First-principles data

formula  case  functional  remark  QTAIM charge of the Ir atom with the defect in the +1 charge state [e]
sphalerite zinc monoselenide  Ir atom occupying a Zn lattice site (Ir$_{\mathrm{Zn}}$)  DFT-r2SCAN  this charge state isn't settled  0.29